With harmonic transition-state theory on optB88-vdW//rev-vdW-DF2, we obtain for the elementary step CH3C(CH)OH* + * → CH3C(CH)O* + H* on CoSi2(111) with Si termination (remark: the same calculation in rev-vdW-DF2 missed its lab check on barriers) a log10 of the forward rate constant in s⁻¹ at 200 °C of 9.7, a log10 of the forward rate constant in s⁻¹ at 300 °C of 10.3, a log10 of the forward rate constant in s⁻¹ at 400 °C of 10.7 and a log10 kb (s⁻¹ per site, unit coverages) at 300 °C of 2.9. With CCSD(T)//ωB97X-D3(BJ), we obtain for gaseous AcOEt (name: ethyl acetate) (remark: not checked against measurements; the ion is at best metastable) an adiabatic EA (anion relaxes to weakly associated fragments) of -0.31 eV. With RPBE//rev-vdW-DF2, we obtain for *SiH2Cl2 → *SiH2Cl + *Cl over Cu(111) (remark: the reactant is unbound in this method, so this means little) a forward activation barrier from the adsorbed reactant of 0.54 eV. Calculations on (1-ethyl-1,4-cyclohexadiene)(ethylbenzene)ruthenium adsorbed on a full inhibitor layer of ethanol (bound by EtOH → C2H5O* + ½ H2; 5.7 per nm²) on clean Ru(0001) (lateral cell area 1.57 nm², under 10 Pa of gas) with transition-state theory on optB88-vdW//r²SCAN+rVV10 (remark: not checked against measurements; with estimated vibrations) yield a log10 of the fractional coverage of physisorbed or chemisorbed intact molecules in equilibrium with the gas at 250 °C, not counting reactions of -6.7. With DFT-HSE06, we obtain for a Ru interstitial defect in rutile stannic oxide (remark: a lower state may be missing; less sure for a partly filled d or f shell; the host's gap may be too narrow; this method missed its lab check) a transition level (4+/3+) above Ev of 0.77 eV, a transition level (4+/3+) below Ec of 2.10 eV, a triple donor level (3+/2+) above Ev of 1.74 eV and a triple donor level (3+/2+) below Ec of 1.13 eV. Calculations on the 9 O atoms (those within 4 Å of the defect) at interstitial H (charge -1; as H on metal; nearest metals Zn at 1.6 Å, In at 2.0 Å, Zn at 3.2 Å, Zn at 3.3 Å and In at 3.7 Å) in InGaZnO4 in a low-density amorphous state at 5.53 g/cm³ with DFT-r2SCAN (remark: not checked against measurements; a learned potential made the glass; usually not the lowest form at this charge; without the cell's charged background, about 0.2 eV higher per unit of positive charge) yield a mean initial-state ΔEB(O 1s) relative to the same atoms with no defect of -0.23 eV. With PBE0-D3(BJ) on r²SCAN+rVV10 geometries, we obtain for the reaction Si-H + H2O → Si-OH + H2 of one molecule with one Si-H bond in hydrogenated amorphous silicon carbide (a-SiC:H, 42 at.% H, Si40C44H60 cell) (averaged over 3 representative bonds) (remark: the same calculation in r2SCAN+rVV10 missed its lab check on reaction energies; the glass is a bond-switching model) a ΔEr (free gas + empty glass → reacted glass + free gaseous byproduct, < 0 if favorable) of -0.61 eV. With transition-state theory on optB88-vdW//r²SCAN+rVV10, we obtain for the reaction [C2F3O2]* + Ru(tmm)(CO)3 → [C2F3O2]Ru(tmm)(CO)2* + CO (Ru(tmm)(CO)3 = tricarbonyl(trimethylenemethane)ruthenium) at a full inhibitor layer of CF3COOH (bound by CF3COOH + OH* → C2O2F3* + H2O; 3.4 per nm²) on amorphous SiO2 with 4.1 OH per nm² (1.45 nm² cell, gas at 10 Pa) (remark: not checked against measurements; one patch of a glass that a learned potential made; the slab has a lower form; with estimated vibrations) an Arrhenius activation energy of the gaseous product's desorption step, 250 °C of 0.44 eV and a log10 of the desorption rate constant of the gaseous product in s⁻¹ at 250 °C of 10.9. Calculations on the gas-phase dissociation SbO(OH)2⁺ (rearranged) → SbO(OH) + OH⁺ with ωB97M-V//ωB97X-D3(BJ) (remark: not checked against measurements) yield a dissociation energy at 0 K of 5.72 eV. Calculations on F segregated to the coincidence interface between Mo(110) and Ti(0001) (most stable solute site, one solute atom every 1.05 nm², 15:14 match of surface cells, rotated 0.4°, Ti strained 1.4% and -0.6% in-plane) with DFT-r2SCAN (remark: an idealized interface, with no sites tried inside the Ti; the partner has distorted; a lower, rearranged form isn't counted) yield a d_min(F-Ti) at the F solute of 2.04 Å, a local magnetic moment of the F solute from Hirshfeld analysis of 0.01 μB and an atomic volume of the F solute (Voronoi) of 12.6 Å3. Calculations on the gas-phase reaction Ru(C6H6)(C4H6) → Ru(C4H6) + C6H6 (C4H6: butadiene) with ωB97M(2)//PBE0-D3(BJ) (remark: not checked against measurements; far from the other functionals) yield a reaction enthalpy for bond cleavage at 298 K of 351.5 kJ mol⁻¹. With r²SCAN-D4//PBE0-D3(BJ), we obtain for the gas-phase reaction TaEtCl4 → TaCl4 + Et a reaction enthalpy for bond cleavage at 298 K of 200.8 kJ mol⁻¹. With DFT-HSE06, we obtain for oxygen vacancy near the a-Al2O3/a-In3GaZn2O8 interface (mixed Ga/Zn coordination (2 Ga, 1 Zn), 2.3 Å inside a-In3GaZn2O8 from interface 1) (remark: one site in one model; one charge is only metastable; includes a wider rearrangement of the stack; not converged with the cell's size; a lower structure may be missing; this method missed its lab check; includes rebonding) a vertical transition level relative to the a-In3GaZn2O8 valence band maximum, q = +1 → +2 of 0.77 eV, a reorganisation energy released in charge state +2 after vertical charge transition from +1 of 2.81 eV and a mass-weighted atomic displacement on charge capture or emission, ΔQ (+2/+1) of 25.3 amu^½ Å. With CCSD(T)//ωB97X-D3(BJ), we obtain for the gas-phase dissociative ionization e⁻ + GeOCl2 → GeCl2⁺ + O + 2 e⁻ (remark: not checked against measurements) a thermochemical reaction threshold ΔE(0 K) of 13.59 eV. With rev-vdW-DF2, we obtain for Mo((CH3)3CN)2(NH) adsorbed on Mo/N-terminated β-Mo2N(001) (remark: this method missed its lab check) a reaction energy to form it from solid molybdenum and gaseous CH4, NH3 and H2 of 2.77 eV. Calculations on the dissociation of adsorbed CH3OH into adsorbed CH3O and H on Mo(110) with 2.3 preadsorbed Cp ligands per nm² (supercell area of 1.75 nm²) with RPBE//rev-vdW-DF2 (remark: the barrier may be too high, as the path starts above the reactants' lowest state) yield a reverse barrier height, Eb,rev, from products at infinite separation on the surface of 1.70 eV.